Computed values

formula, symmetry, system, functional, remark, result
NbO2, I41/a, -, r2SCAN, -, mean atomic volume 11.7 Å³/atom
MnSiAs₂O₆, P-1, -, r2SCAN+U, -, mean atomic volume 15.4 Å³/atom
bismuth indium sulfide Bi₇InS₁₂, Pm, -, r2SCAN+rVV10, -, shear modulus G 15 GPa; Young's modulus E 39 GPa
KGaF4, Pnma, -, r2SCAN, -, mass density 3.53 g/cc; cohesive energy (E_coh) 4.23 eV atom⁻¹
chalcopyrite ZnSiAs2, I-42d, (110) surface, r2SCAN, -, VBM depth below vacuum 5.37 eV
Cr11FeSi24, C222, interstitial H, r2SCAN, -, binding energy Eb of one inserted H atom -1.86 eV; relaxation volume Ω_rel of an interstitial hydrogen atom 3.2 Å^3; change in total magnetization of the cell upon insertion of one H atom 1 μB
Ag₂AlBO₄, I-4, Ag vacancy, "r2SCAN, against HSE06's band edges", -, acceptor ionization energy 1.14 eV; depth ΔE of the deepest defect level from the closer of Ec and Ev 1.14 eV
silver scandium bromide AgScBr₄, Cmmm, -, HSEsol, -, heat of formation -1.41 eV atom⁻¹
lanthanum nickel cobalt oxide La₈Ni₃CoO₁₆, P2/m, -, r2SCAN+U, -, mean atomic volume 13.7 Å³/atom
NaIn3Se3, Pnnm, -, r2SCAN+rVV10, -, mean atomic volume 26.7 Å³/atom
alpha-gallium oxyhydroxide (010), -, against: InP, r2SCAN+rVV10, -, semilocal ionization energy 7.91 eV; semilocal electron affinity χ = E_vac − EC 3.85 eV
Rb6Cu3MnTa2Se4S8, Fddd, (010) surface, r2SCAN, -, surface energy per unit area 0.25 J/m²
Nb₂MoCN₂ (11-20), P-6m2, -, r2SCAN, -, surface energy per unit area 3.10 J/m²
UFeAs, Pnma, (210) surface, r2SCAN, -, adsorption energy of the undissociated NH₃ molecule with the r²SCAN meta-GGA -0.93 eV
BaAl2O4, P6322, O vacancy, "the study of a defect (r2SCAN, against HSE06's band edges)", -, O vacancy formation energy under O-poor conditions with the Fermi level at mid-gap 0.12 eV
MgCuGaSn₃As₆, P2₁, -, r2SCAN, -, mass density 5.14 g/cc; energy relative to competing phases 104 meV atom⁻¹; cohesive energy (E_coh) 3.11 eV atom⁻¹; N(EF) 0.14 per eV per atom
Li2WO4, Fd-3m, (110) surface, r2SCAN, -, surface energy per unit area 0.61 J/m²
(CO₂)₃(BCl₃), R3, -, r2SCAN+rVV10, -, mass density 1.71 g/cc; energy relative to competing phases 29 meV atom⁻¹; cohesive energy (E_coh) 5.17 eV atom⁻¹
MgC2, P42/mnm, -, r2SCAN+rVV10, -, electron DOS mass 0.51 mₑ; valence-band DOS effective mass 3.68 mₑ; minimum CB to CB+1 separation ΔE_min around the CBM 2.58 eV; smallest principal value of the conduction-band effective mass tensor 0.32 mₑ; heaviest principal electron mass 1.28 mₑ; energy of the lowest opposite-spin conduction state above the conduction band minimum 0.00 eV
6H-barium ruthenate, P6₃/mmc, -, r2SCAN, -, heat of formation -2.04 eV atom⁻¹
Ge₃SeS₂, Pnma, -, r2SCAN+rVV10, -, mass density 4.55 g/cc; energy relative to competing phases 29 meV atom⁻¹; cohesive energy (E_coh) 3.76 eV atom⁻¹
Hf₆O₁₁F₂, P-1, -, r2SCAN, -, heat of formation -3.80 eV atom⁻¹
calcium gallium silicide CaGa₂Si₂, P-3m1, interstitial H atom, r2SCAN, in a cell of 15 atoms, binding energy Eb of one inserted H atom -0.24 eV; relaxation volume Ω_rel of an interstitial hydrogen atom 4.1 Å^3
Ru2VGe, Fm-3m, (211) surface, r2SCAN, -, surface energy per unit area 2.15 J/m²